r2SCAN run on Ni_Si substitutional defect at the (112) symmetric [11̄0]-tilt grain boundary in C11b MoSi₂, substituting for Si 2.8 Å from the boundary plane, one solute atom per 0.82 nm² (remark: not checked against measurements) finished: impurity segregation energy with respect to a substitutional lattice site in bulk MoSi₂ (negative if bound) = -0.29 eV
RPBE run on S substituting for Si at the coincidence interface of tetragonal MoSi₂(110) with Ti-terminated TiN(111), one solute atom per 0.71 nm², matched at 4:9 surface cells, rotated by 0.1°, TiN strained by 0.9% and 0.6% (remark: not checked against measurements; an idealized interface, with no sites tried inside the TiN) finished: E_seg,min (from a substitutional site in bulk MoSi₂, negative if bound) = -1.26 eV
r2SCAN run on Cl substituting for Si at the coincidence interface of tetragonal MoSi2(110) with β-Si3N4(0001), one solute atom per 0.53 nm², matched at 3:1 surface cells, rotated by 29.9°, Si3N4 strained by 3.1% and 2.8% (remark: not checked against measurements; an idealized interface, with no sites tried inside the Si3N4) finished: E_seg,min (from a substitutional site in bulk MoSi₂, negative if bound) = -3.39 eV